{"compound": "Y₆In₂CO", "space_group": "Fm3̄m", "system": "neutral missing yttrium atom (VY), 30-atom cell", "method": "vdW-DF2", "density of states within about 0.4 eV of the Fermi level [states/eV per atom]": 0.403}
{"compound": "Ru₃Ni₃GeSi₂", "space_group": "P6̄2m", "method": "r²SCAN", "volume [Å³ per atom]": 12.1}
{"compound": "vanadium cobalt silicide (VCoSi)", "space_group": "P6₃mc", "system": "(112̄0) slab, 7.7 Å film", "method": "rVV10", "calculated band gap [eV]": 0.00}
{"compound": "delafossite ScCuO₂", "space_group": "R3̄m", "system": "gallium atom occupying a scandium lattice site (GaSc), 1 in 7", "method": "GGA-PBEsol", "lattice constant a [Å]": 3.176, "lattice constant c [Å]": 17.00, "mean distance from the doped site to its 6 nearest neighbours [Å]": 2.014, "change in volume per atom [%]": -1.798}
{"compound": "indium gallium antimonide (In₅GaSb₆)", "space_group": "C2", "system": "(1 0 0) slab, 20.5 Å film", "method": "HSE06", "remark": "doubtful: it includes the strain energy of another functional's geometry", "surface energy [J/m²]": 0.43}
{"compound": "Sc₄CuAg₅ intermetallic", "space_group": "Cmmm", "method": "MACE-MPA-0 (machine-learned potential)", "transverse speed of sound in a polycrystal [km/s]": 2.282, "elastic Debye temperature [K]": 284.2}
{"compound": "Ta₂Se₃Te", "space_group": "P6̄m2", "system": "chlorine atom occupying a selenium lattice site (ClSe) (site 3 of 3), 1 in 18", "method": "rev-vdW-DF2", "density of states within about 0.4 eV of the Fermi level [states/eV per atom]": 0.739}
{"compound": "strontium magnesium nitride (SrMg₂N₂)", "space_group": "P4mm", "system": "copper atom occupying a magnesium lattice site (CuMg), 8.33% Cu", "method": "r²SCAN", "net spin moment of the cell [μB]": 1, "largest spin moment on one atom [μB]": 0.269}
{"compound": "zirconium aluminum phosphide (Zr₆Al₂P)", "space_group": "P6̄2m", "system": "(101̄0) slab, 13.0 Å film", "method": "GGA-PBEsol", "calculated band gap [eV]": 0.00}
{"compound": "CaZrIr₂ intermetallic", "space_group": "P4/mmm", "system": "(1 1 0) slab, 4.5 Å film", "method": "HSE03", "density of states within about 0.2 eV of the Fermi level [states/eV per atom]": 0.407}
{"compound": "alpha-CuGaO₂", "system": "vanadium atom occupying a gallium lattice site, 14.3% V", "method": "GGA-PBEsol", "net spin moment of the cell [μB]": 2, "largest spin moment on one atom [μB]": 1.812}
{"compound": "Sr₂Ir₃AgSn₄ intermetallic", "space_group": "P4̄m2", "system": "neutral antisite iridium on the tin sublattice (IrSn) (site 2 of 3), 30-atom cell", "method": "r²SCAN", "density of states within about 0.4 eV of the Fermi level [states/eV per atom]": 0.625}